Calculated properties

formula, system, theory, remark, result
AlN (amorphous), "one Ar atom, diffusion bottleneck in a single cell, its center 1.41 Å from the closest atom of the guest-free glass, closest contact d(Ar–Al) = 2.11 Å", r2SCAN on r2SCAN+rVV10 geometries, "not checked against measurements; a learned potential made the glass; bonds of the glass change; one of the path's saddles is unconfirmed, so the barrier may be too low; a lower path may be missing", "permeation energy barrier ΔE_perm (top of the easiest pathway through the glass, with the free gas as zero) 6.88 eV; bottleneck energy of the easiest diffusion path through the glass, relative to the most stable site 4.94 eV"
HfSiO4 (amorphous), "one He atom, passing through a ring of 2 Hf, 4 Si and 6 O at one periodic cell's bottleneck, centred 1.93 Å from the nearest atom of the undisturbed structure, closest contact 2.18 Å between He of the gas and O of the glass", r2SCAN+rVV10, not checked against measurements; a learned potential made the glass, "permeation energy barrier ΔE_perm (top of the easiest pathway through the glass, with the free gas as zero) 0.50 eV; bottleneck energy of the easiest diffusion path through the glass, relative to the most stable site 0.52 eV; permeation-barrier zero-point correction ΔE_ZPE 0.05 eV"
SiO2 (amorphous), "one triplet O2 molecule, at the limiting constriction of one model cell, a ring with 7 Si and 7 O, centered 2.25 Å from the closest atom of the gas-free glass, tightest contact O–O at 2.52 Å", r2SCAN+rVV10, not checked against measurements; a learned potential made the glass; the search can miss sites where the gas takes an electron or reacts, "permeation energy barrier ΔE_perm (top of the easiest pathway through the glass, with the free gas as zero) 0.45 eV; bottleneck energy of the easiest diffusion path through the glass, relative to the most stable site 0.74 eV; permeation-barrier zero-point correction ΔE_ZPE 0.05 eV"
amorphous hydrogenated silicon nitride (SiN:H) with 20 atomic percent hydrogen (simulation cell Si44N62H26), "one H2O molecule, single-cell bottleneck, ring: 9 Si + 9 N, centre to nearest atom of unperturbed glass: 1.7 Å, shortest contact: H–H 1.36 Å", r2SCAN on r2SCAN+rVV10 geometries, "not checked against measurements; the glass is a bond-switching model; for the intact gas, which may also react with the glass", "permeation energy barrier ΔE_perm (top of the easiest pathway through the glass, with the free gas as zero) 0.44 eV; bottleneck energy of the easiest diffusion path through the glass, relative to the most stable site 0.94 eV"
hydrogenated amorphous silicon carbon nitride (SiCN:H) with 21 at.% H (model composition Si46N32C26H28), "one triplet O2 molecule, at the limiting constriction of one cell, ringed by 9 Si, 4 C and 5 N atoms, centre 1.37 Å from the nearest atom of the unperturbed matrix, nearest contact O–H at 1.74 Å", PBE0-D3(BJ) on r2SCAN+rVV10 geometries, "not checked against measurements; the glass is a bond-switching model; the search can miss sites where the gas takes an electron or reacts; for the intact gas, which may also react with the glass; another electronic state may be lower", "permeation energy barrier ΔE_perm (top of the easiest pathway through the glass, with the free gas as zero) 1.90 eV; bottleneck energy of the easiest diffusion path through the glass, relative to the most stable site 1.77 eV"
organosilica glass (SiCOH) with Si:CH3 = 3:1 (model composition Si30C10O55H30), "one H2 molecule, single-cell bottleneck, ring: 11 Si + 11 O, centre to nearest atom of unperturbed glass: 1.76 Å, shortest contact: H–H 2.01 Å", PBE0-D3(BJ) on r2SCAN+rVV10 geometries, not checked against measurements; the glass is a bond-switching model, "permeation energy barrier ΔE_perm (top of the easiest pathway through the glass, with the free gas as zero) 0.28 eV; bottleneck energy of the easiest diffusion path through the glass, relative to the most stable site 0.41 eV"
non-crystalline SiBCN with 8 atom % H (represented by Si28B24N54C8H10), "one CO2 molecule, site: bottleneck of one cell, ring atoms: 5 Si, 4 B, 1 C, 8 N, center to nearest atom of undisturbed glass: 1.32 Å, closest contact: O–H 2.04 Å", PBE0-D3(BJ) on r2SCAN+rVV10 geometries, "not checked against measurements; the glass is a bond-switching model; for the intact gas, which may also react with the glass", "permeation energy barrier ΔE_perm (top of the easiest pathway through the glass, with the free gas as zero) 0.78 eV; bottleneck energy of the easiest diffusion path through the glass, relative to the most stable site 1.28 eV"
phosphosilicate glass with one P to eight Si (modelled as Si32P4O74), "one N2 molecule, at one cell's bottleneck, in a ring of 9 Si and 9 O atoms, centred 1.45 Å from the nearest atom of the undisturbed glass, closest contact N to O 2.60 Å", r2SCAN+rVV10, not checked against measurements; the glass is a bond-switching model, "permeation energy barrier ΔE_perm (top of the easiest pathway through the glass, with the free gas as zero) 0.94 eV; bottleneck energy of the easiest diffusion path through the glass, relative to the most stable site 1.28 eV; permeation-barrier zero-point correction ΔE_ZPE 0.05 eV"